Simulation summary

Calculations on N2H4* → NH2NH* + H* on Mo(110) precovered with 5.3 Cl/nm² (surface cell area 1.12 nm²) with harmonic transition-state theory on rev-vdW-DF2 (remark: this method missed its lab check on clean surfaces' barriers; the layer rearranges into a higher form than its reference, and a lower one may exist; any barrier to entering the layer is left out) yield a base-10 logarithm of the reaction probability per incident gas molecule at 300 °C, if not blocked by the layer of 0.0.
With harmonic transition-state theory on RPBE//rev-vdW-DF2, we obtain for the reaction Ru(Me-amd)2(CO)2* → Ru(CH3NC(CH3)NCH2)(Me-amd)(CO)2* + H* on Ru(0001) precovered with 12.6 Si per nm² (1.59 nm² cell, Me-amd: N,N'-dimethylacetamidinate) (remark: the layer has a lower arrangement that the search missed; the surface itself rearranges; the search may have missed a lower arrangement of the layer) a log10 of the reaction probability per gas-surface collision at 300 °C of -14.2.
Calculations on Ir(CH2CHCH2)3(a) → Ir(CH2CHCH2)2(CH2CHCH)(a) + H(a) on the Ir(211) surface with a preadsorbed hydrogen density of 5.5 atoms/nm² (surface cell area 1.82 nm²) with harmonic transition-state theory on rev-vdW-DF2 (remark: this method missed its lab check on clean surfaces' barriers; the barrier may be too high, as the path starts above the reactants' lowest state; any barrier to entering the layer is left out; may be too fast, as any rise to the separated fragments isn't counted) yield a base-10 logarithm of the reaction probability per incident gas molecule at 300 °C, if not blocked by the layer of 0.0.